MoWTiHf<sub>2</sub>N<sub>5</sub> (Imm2)
functional: PBEsol
volume: 10.4 Å³ per atom